When MgZnGaS<sub>3</sub>Cl [Pc, monoclinic] is calculated with HSE06 hybrid DFT, the calculated direct band gap is 2.74 eV.
When the lutetium oxide Lu<sub>8</sub>O<sub>11</sub> [P-1, triclinic] is calculated with r2SCAN meta-GGA, the cell volume per atom is 15 Å^3/atom.